bare Mo(110) surface, surface Mo atom (bonded to H and 10 Mo; level with the adsorbate-free surface's top heavy atom; one of 3 alike) beside the adsorbed product of the step NH2* → NH* + H* (earlier: NH2 is adsorbed alone), coverage 0.89 per nm²; RPBE ΔSCF on r2SCAN+rVV10 geometries (remark: the product may have lower forms); Mo 3d5/2 BE (vs. EF, one-point calibration to experiment) 227.71 eV; Mo 3d5/2 relative binding energy (substrate line set to zero) -0.18 eV